Calculated properties

Q: What does HSE give for a regular silicon-silicon bond near the interface of SiO2 on Si0.5Ge0.5(001) biaxially strained to match silicon (1.6 Å into the Si0.5Ge0.5 from interface 1, at a site bonded to 1 Ge + 1 O + 2 Si) (remark: one site in one model)?
A: The shortest distance across the site, Si-Si (charge state 0) is 2.33 Å.